With WC, we obtain for cubic Cu3Ga [Pm-3m] a density of states within about 0.4 eV of the Fermi level of 0.300 states/eV per atom.
Calculations on monoclinic MgHf2In [C2/m] with HISS yield a density of states within about 0.4 eV of the Fermi level of 0.627 states/eV per atom.
Calculations on tetragonal YLu5Al2O2 [I4/mmm] with DFT-PBEsol yield a density of states within about 0.4 eV of the Fermi level of 0.579 states/eV per atom, a shear modulus (Hill average) of 56.19 GPa, a Young's modulus (Hill average) of 141.2 GPa, a highest zone-centre vibration of the computed cell of 446.0 cm⁻¹, an energy of mixing from Y3AlO and Lu3AlO in the Pm-3m structure of -0.134 meV/atom and a Poisson's ratio (Hill average) of 0.256.
Calculations on Pt3Se8 [R-3] with DFT-PBEsol yield a density of states within about 0.4 eV of the Fermi level of 0.547 states/eV per atom.
With DFT-PBEsol, we obtain for Ca3YLu2Co6 [Cmmm] a density of states within about 0.4 eV of the Fermi level of 1.388 states/eV per atom, a shear modulus (Hill average) of 39.31 GPa, a Young's modulus (Hill average) of 100.4 GPa, a Poisson's ratio (Hill average) of 0.277, a longitudinal speed of sound in a polycrystal of 4.205 km/s and a transverse speed of sound in a polycrystal of 2.337 km/s.
With optB88-vdW, we obtain for orthorhombic MoW2RuCN [Imm2] a density of states within about 0.4 eV of the Fermi level of 0.597 states/eV per atom.
Calculations on monoclinic HfTa2Pt2S10 [C2/m] ((100) biaxial strain, ε = -0.75%) with HSE06+D3(BJ) yield a density of states within about 0.4 eV of the Fermi level of 0.218 states/eV per atom, an energy relative to the unstrained cell of 1.060 meV/atom and a mean in-plane stress, positive in tension of -1.235 GPa.
With vdW-DF3-opt2, we obtain for trigonal C2Ge7Si3 [P3m1] a density of states within about 0.4 eV of the Fermi level of 0.148 states/eV per atom.